Calculated properties

monoclinic BiSbTe3 [#10], neutral tellurium-site vacancy, Wyck. 2n, frac. coords [0.28, 0.5, 0.36], μ at the Te-rich limit by r2SCAN+rVV10 -> defect formation enthalpy ΔHf 1.65 eV
tetragonal Heusler Rh2FeSb, (001) surface plane, top layer a half layer of FeSb, then 2 Rh by r2SCAN meta-GGA -> local magnetic moment of the topmost Fe atoms 3.35 μ_B
orthorhombic Cr2ZrTaO8 [#65], (010) surface plane, top layer 2 O, then Cr2ZrTaO4 by r2SCAN meta-GGA -> outward relaxation of surface O atoms relative to the slab center 0.03 Å
monoclinic Cu2Ga2SeS3 [#5], hydrogen at an interstitial site, in the growth limit that most favours this defect by r2SCAN with HSE06 band edges (remark: further charges may be stable) -> E_form at the VBM (q = +1) 1.01 eV, E_form at the VBM (q = 0) 2.27 eV, E_form at the VBM (q = -1) 3.34 eV
monoclinic HfZrO4 [#7], yttrium incorporated on the hafnium sublattice neighboring gallium incorporated on the hafnium sublattice, modeled as an ordered alloy by HSE06 hybrid DFT (remark: the host may rearrange around Ga_Hf–Y_Hf(+1); the host may rearrange around Ga_Hf–Y_Hf(0)) -> (+1/0) defect level above the top of the valence band 0.89 eV, (+1/0) defect level below the bottom of the conduction band 4.69 eV
rhombohedral Zn4Se3S [#160], hole self-trapping by r2SCAN meta-GGA (remark: no self-trapped carrier was found) -> polaron self-trapping energy 0.00 eV
Ga0.625Fe0.375P [#216], disordered solid solution by r2SCAN meta-GGA -> mean abs. μ_spin in Fe spheres 3.25 μ_B
BiGaO3 [Pcca], (001) surface, ending in half a plane of O over Ga by r2SCAN meta-GGA -> surface energy γ 0.66 J/m²
tetragonal PrRh2P2 [#129], (001) surface plane, top layer a half layer of P, then Pr and, on the other side, top layer a half layer of P, then 2 Rh by r2SCAN meta-GGA -> mean surface energy γ 1.45 J/m², mean surface stress (fxx + fyy)/2 (tension positive) -0.1 N/m
ZnP2S6 [C2/c], F on S's site, site 8f at 0.11 0.09 0.59, in the growth that favours it most by r2SCAN with HSE06 band edges -> defect formation energy E^f for a mid-gap Fermi level 0.90 eV
PdTe0.5Bi0.5 [#194], disordered solid solution by r2SCAN meta-GGA -> ΔE_mix -11.8 meV per atom, interaction parameter of mixing Ω_mix -0.094 eV per shared site, D_calc 10.29 g/cm3, volume in excess of the Vegard's law prediction 0.0 %
CuBSeS [Cc], (221) surface, ending in CuS over CuB2SeS, from the bulk band edges by HSE06 hybrid DFT -> electron affinity (EA) 3.28 eV
orthorhombic Ba2SrAs4 [#43], (101) surface plane, top layer As, then As and 2 Ba by r2SCAN+rVV10 -> vacuum work function 3.24 eV
SiAs4Se8 [F-43m], interstitial H, in the growth that favours it most by r2SCAN+rVV10 with HSE06 band edges -> defect formation energy E^f for a mid-gap Fermi level 1.18 eV
trigonal SbSeF [#156], fluorine-site vacancy, in the growth limit that most favours this defect by r2SCAN+rVV10 with HSE06 band edges (remark: The perfect crystal gains by a distortion that a defect or a carrier set off in another calculation, so it is probably unstable at 0 K, and these numbers are for the undistorted form) -> defect formation energy E^f for a mid-gap Fermi level -0.51 eV
cubic diamond (C), substitutional phosphorus dopant neighboring a substitutional magnesium dopant by HSE06 hybrid DFT -> pair binding energy (energy cost of separating the pair) for Mg_C^{0} + P_C^{+1} ⇌ (Mg_C–P_C)^{+1} 1.59 eV, pair binding energy (energy cost of separating the pair) for Mg_C^{-1} + P_C^{+1} ⇌ (Mg_C–P_C)^{0} 1.50 eV, pair binding energy (energy cost of separating the pair) for Mg_C^{-2} + P_C^{+1} ⇌ (Mg_C–P_C)^{-1} 1.42 eV
orthorhombic BaF2, yttrium incorporated on the barium sublattice, in the growth limit that most favours this defect by r2SCAN with HSE06 band edges -> E_form at the VBM (q = +1) -6.73 eV, E_form at the VBM (q = 0) 1.50 eV, E_form at the VBM (q = -1) 9.89 eV, E_form at the VBM (q = -2) 19.07 eV, E_form at the VBM (q = -3) 28.16 eV
monoclinic ZrO2, oxygen-site vacancy neighboring tantalum incorporated on the zirconium sublattice by r2SCAN meta-GGA -> minimum energy found with respect to the nearest pair for charge +3 and defect–defect distance 3.61 Å 0.04 eV, minimum energy found with respect to the nearest pair for charge +3 and defect–defect distance 3.75 Å -0.06 eV, minimum energy found with respect to the nearest pair for charge +3 and defect–defect distance 3.96 Å 0.01 eV, minimum energy found with respect to the nearest pair for charge +3 and defect–defect distance 4.31 Å -0.08 eV, minimum energy found with respect to the nearest pair for charge +3 and defect–defect distance 4.57 Å -0.06 eV, minimum energy found with respect to the nearest pair for charge +3 and defect–defect distance 4.81 Å -0.05 eV
tetragonal FeCoAl2 [#139], (001) surface plane, top layer 2 Al, then FeCo by r2SCAN meta-GGA -> vacuum work function 3.48 eV
Zn2SnSiN4 [Pmn21], Sb on Sn's site by r2SCAN with HSE06 band edges (remark: further charges may be stable) -> no. of unpaired electrons for defect charge +1 0.00, no. of unpaired electrons for defect charge 0 1
tetragonal Ba2InO3F [#129], indium antisite on the barium site, Wyckoff 2c, x = 0.25, y = 0.25, z = 0.38 by r2SCAN with HSE06 band edges (remark: further charges may be stable) -> emission FWHM at 300 K for hole capture in charge state -1 0.65 eV
triclinic AgB2S4O16 [#2], (100) surface plane, top layer O, then SO2 by r2SCAN meta-GGA -> outward relaxation of surface O atoms relative to the slab center -0.05 Å
cubic Mg3Ta2Al18 [#227], (110) surface plane, top layer Mg2Al0.5 (out of Mg2TaAl4), then 3 Al by r2SCAN meta-GGA -> vacuum work function 4.10 eV
orthorhombic VP2O7 [#43], (010) surface plane, top layer O, then P, from the bulk band edges by r2SCAN+U -> valence band maximum below the vacuum level 8.16 eV
rhombohedral Ba2LaSbO6 [#148], (10-11) surface plane, top layer a half layer of La, then O, from the bulk band edges by r2SCAN meta-GGA -> electron affinity (EA) -1.68 eV
cubic Fe3Pt [#225], (100) surface plane, top layer a half layer of Fe, then FePt by r2SCAN meta-GGA -> local magnetic moment of the topmost Fe atoms 3.17 μ_B, local magnetic moment of the topmost Pt atoms 0.45 μ_B
triclinic C15H15NSe2 [#2], carbon-site vacancy, on the 2i (0.19, 0.49, 0.4) site by DD-RSH-CAM -> (+2/0) defect level above the top of the valence band 1.30 eV, (+2/0) defect level below the bottom of the conduction band 4.03 eV
triclinic La3Mo4O16F [#2], fluorine-site vacancy by r2SCAN with HSE06 band edges (remark: further charges may be stable) -> zero-phonon line (ZPL) for hole capture at q = 0 4.20 eV, Franck-Condon shift dFC for capture of a hole by a center of charge 0 1.27 eV, mean phonon energy ħω for hole capture at q = 0 72 meV, lower bound on the HR factor for hole capture at charge 0 17.7, classical NMP hole-capture barrier (initial charge state 0) 1.68 eV, peak emission energy Eem for hole capture at charge 0 (if radiative) 2.93 eV
tetragonal PtCu2Zn [#123], (100) surface plane, top layer a half layer of CuZn, then PtCu by r2SCAN meta-GGA -> vacuum work function 4.33 eV
rhombohedral V3Cr3Ga2 [#155], (10-11) surface plane, top layer a half layer of V, then VCrGa by r2SCAN meta-GGA -> vacuum work function 3.94 eV
monoclinic Ba2Sn3O8 [#12] by r2SCAN meta-GGA -> V/N 16.2 Å3/atom
Ca3TaO6 [R-3], (10-11) surface, ending in O over Ca by r2SCAN meta-GGA -> vacuum work function 5.26 eV